## C4H10N4Te2 (P-1), at 4 GPa
optB88-vdW results
computed band gap E_g: 1.85 eV

## In2 O7 Si2 (Fd-3m), at 10 GPa
hybrid DFT (HSE06) results
computed band gap E_g: 4.10 eV

## Cd1 S1 Sn1 (P3m1)
hybrid DFT (HSE06) results
mean density of states in a window of roughly ±0.2 eV centred on E_F: 0.269 states/eV per atom
⟨v_F⟩: 8.204 10⁵ m/s

## C2H6Hg (P2_1/c)
HSE06+D3(BJ) results
computed band gap E_g: 5.18 eV